Simulation summary

With GGA-PBE, we obtain for Ag2PdGe in P3m1, no. 156 (under an applied pressure of 5 GPa) (remark: doubtful: the k-mesh, or the interpolation on it, may be too coarse) a N(E) within ~0.2 eV of E_F of 0.348 states/eV per atom and a mean Fermi speed of 6.909 10⁵ m/s.

With PBE+D3(BJ), we obtain for MoAs2 in I4/mmm a N(E) within ~0.2 eV of E_F of 0.681 states/eV per atom.

Calculations on cuprostibite (dicopper antimonide) ((001) in-plane biaxial strain of +1.5%, no out-of-plane cell relaxation) with LDA yield a N(E) within ~0.2 eV of E_F of 0.285 states/eV per atom, an E_strain of 5.683 meV per atom and a ⟨σ_∥⟩ (tension positive) of 3.567 GPa.

With GGA-PBE, we obtain for WC-type molybdenum phosphide a N(E) within ~0.2 eV of E_F of 0.405 states/eV per atom and a mean Fermi speed of 6.012 10⁵ m/s.